First-principles data

PBE predicts that a (11$\bar{2}$0) slab of BaSi$_{2}$ in P6/mmm (thickness t = 4.1 Å) has a density of states within about 0.2 eV of the Fermi energy of 0.380 states/eV per atom. PBEsol gives a (11$\bar{2}$0) slab of Li$_{3}$InGa in R3m (thickness t = 4.6 Å) (remark: doubtful) a density of states within about 0.2 eV of the Fermi energy of 0.368 states/eV per atom. LDA predicts that NbWCN in P3m1 has a density of states within about 0.2 eV of the Fermi energy of 0.155 states/eV per atom and a mean Fermi velocity ⟨v$_{F}$⟩ of 3.372 10⁵ m/s. BLYP gives a film with its surfaces parallel to the (0001) planes of TaGe$_{2}$ (with a thickness of about 9 Å) a density of states within about 0.2 eV of the Fermi energy of 0.686 states/eV per atom. PBEsol gives a (111) film of Ni3Ga (about 8 Å thick, with Ge for the outermost Ga) (remark: doubtful) a density of states within about 0.2 eV of the Fermi energy of 1.068 states/eV per atom and a highest spin magnetic moment among all atomic sites of 0.223 μB. PBEsol gives the (100) surface of Pd2GeSi in Pmn21 (5.2 Å film) a density of states within about 0.2 eV of the Fermi energy of 0.378 states/eV per atom. RPBE gives the (111) surface of fluorite-type PtAl2 in Fm-3m (10.2 Å film) a density of states within about 0.2 eV of the Fermi energy of 0.423 states/eV per atom. PBEsol gives a (001) slab of HfGe$_{2}$ in Cmcm (thickness t = 5.6 Å) a density of states within about 0.2 eV of the Fermi energy of 0.478 states/eV per atom. r²SCAN predicts that Hf$_{2}$CN in R$\bar{3}$m has a density of states within about 0.2 eV of the Fermi energy of 0.217 states/eV per atom. PBE gives a (010) slab of ordered Hf$_{0.5}$Ti$_{0.5}$Si in Pmc2$_{1}$ (thickness t = 5.1 Å) a density of states within about 0.2 eV of the Fermi energy of 1.130 states/eV per atom. optB88-vdW gives a (100) slab of Co$_{4}$Pt$_{2}$Ni in C2/m (thickness t = 8.5 Å) a density of states within about 0.2 eV of the Fermi energy of 1.271 states/eV per atom, a spin polarisation near the Fermi level of -67.16 % and a highest spin magnetic moment among all atomic sites of 1.914 μB. PBE gives a (100) slab of Fe$_{3}$Co$_{2}$Pd in Cmmm (thickness t = 8.0 Å) a density of states within about 0.2 eV of the Fermi energy of 0.904 states/eV per atom, a spin polarisation near the Fermi level of -68.02 % and a highest spin magnetic moment among all atomic sites of 3.050 μB. r²SCAN predicts that the (010) surface of IrGe in Pnma (7.1 Å film) has a density of states within about 0.2 eV of the Fermi energy of 0.472 states/eV per atom. PBEsol predicts that TaNbN2 in P-6m2 has a density of states within about 0.2 eV of the Fermi energy of 0.198 states/eV per atom and a mean Fermi velocity ⟨v$_{F}$⟩ of 4.334 10⁵ m/s. LDA gives a (111) slab of Al in Fm$\bar{3}$m (thickness t = 13.8 Å) a density of states within about 0.2 eV of the Fermi energy of 0.440 states/eV per atom. PBE+D3(BJ) predicts that 1T-Nb$_{2}$CS$_{2}$ in P$\bar{3}$m1 has a density of states within about 0.2 eV of the Fermi energy of 0.276 states/eV per atom. PBEsol gives AgAuSSe in R3m a density of states within about 0.2 eV of the Fermi energy of 0.764 states/eV per atom and a mean Fermi velocity ⟨v$_{F}$⟩ of 4.906 10⁵ m/s. revPBE gives a (100) slab of Sr$_{2}$LaTaAs$_{4}$ in C2/m (thickness t = 14.3 Å) (remark: doubtful) a density of states within about 0.2 eV of the Fermi energy of 0.326 states/eV per atom. optB88-vdW gives a sheet of 1T-TiSe2 in P-3m1 (3 layers) a density of states within about 0.2 eV of the Fermi energy of 0.231 states/eV per atom. PBE gives Pt$_{2}$Ga$_{3}$ in P$\bar{3}$m1 a density of states within about 0.2 eV of the Fermi energy of 0.226 states/eV per atom. PBEsol gives a sheet of MoReS2Se2 in Cm (2 layers) a density of states within about 0.2 eV of the Fermi energy of 0.430 states/eV per atom. LDA gives the (11-20) surface of SiPb in P63mc (6.6 Å film) (remark: doubtful) a density of states within about 0.2 eV of the Fermi energy of 0.492 states/eV per atom. PBEsol gives the (100) surface of ε-Ti2N in P42/mnm (5.0 Å film) a density of states within about 0.2 eV of the Fermi energy of 1.508 states/eV per atom. RPBE predicts that ZrTiN2 in R-3m has a density of states within about 0.2 eV of the Fermi energy of 0.374 states/eV per atom. r²SCAN predicts that the (11-20) surface of Co2Al in P-3m1 (4.0 Å film) has a density of states within about 0.2 eV of the Fermi energy of 0.746 states/eV per atom, a spin polarisation near the Fermi level of -47.30 % and a highest spin magnetic moment among all atomic sites of 1.868 μB. PBEsol gives the (110) surface of LaMgSi in I41md (7.7 Å film) a density of states within about 0.2 eV of the Fermi energy of 0.665 states/eV per atom. PW91 predicts that a film with its surfaces parallel to the (0001) planes of Mg$_{3}$Sn (approximately 13 Å thick, with Cd on the outermost Mg sites) has a density of states within about 0.2 eV of the Fermi energy of 0.331 states/eV per atom. PBEsol predicts that melonite (NiTe$_{2}$) has a density of states within about 0.2 eV of the Fermi energy of 0.532 states/eV per atom and a mean Fermi velocity ⟨v$_{F}$⟩ of 6.141 10⁵ m/s. r²SCAN gives a film with its surfaces parallel to the (001) planes of LuS (approximately 11 Å thick, with Sc on the outermost Lu sites) a density of states within about 0.2 eV of the Fermi energy of 0.586 states/eV per atom. r²SCAN predicts that a (010) slab of CoNiGe$_{2}$ in Pmn2$_{1}$ (thickness t = 5.3 Å) has a density of states within about 0.2 eV of the Fermi energy of 0.908 states/eV per atom. PBEsol gives the (110) surface of VAu4 in I4/m (4.5 Å film) a density of states within about 0.2 eV of the Fermi energy of 0.882 states/eV per atom, a spin polarisation near the Fermi level of 65.17 % and a highest spin magnetic moment among all atomic sites of 1.906 μB. PBE predicts that the (100) surface of orthorhombic NiGe in Pnma (10.5 Å film) has a density of states within about 0.2 eV of the Fermi energy of 0.431 states/eV per atom.